Simulation summary

GGA-PBEsol gives TiSi4C5 [I-4] (+2.4% biaxial strain in the (001) plane) an atomic volume of 11.1 Å³ per atom.

DFT-LDA gives Al3P2As [I-4m2] (+2% biaxial strain in the (001) plane) an atomic volume of 21.2 Å³ per atom.

GGA-PBEsol gives orthorhombic Rb$_{2}$Li$_{2}$CaZnSe$_{4}$ [C222, No. 21] an atomic volume of 26.8 Å³ per atom.

PET-OMat-S (machine-learned potential) predicts that monoclinic V-Cu compound VCu$_{4}$ [C2/m, No. 12] (remark: not the ground state) has an atomic volume of 12.3 Å³ per atom.